[r2SCAN meta-GGA] AlSc [Pm-3m], Bi dissolved, rich limits set by the pure elements or spontaneous vacancies, ignoring other compounds (remark: this method missed its lab check; may not be converged with the cell's size; this route is in doubt): equilibrium activation energy of diffusion by Sc vacancies, from its most stable site (Sc-rich) = 4.46 eV, equilibrium activation energy of diffusion by Sc vacancies, from its most stable site (Al-rich) = 1.50 eV